[harmonic transition-state theory on r2SCAN+rVV10//rev-vdW-DF2] NH₃* → NH₂* + H* on Ru(0001) at a MeCp precoverage of 1.9 nm⁻², 1.59 nm² cell (remark: the same calculation in rev-vdW-DF2 missed its lab check on clean surfaces' barriers; any barrier to entering the layer is left out): log₁₀ of the reaction probability per gas-surface collision at 300 °C, without blocking by the layer = -2.8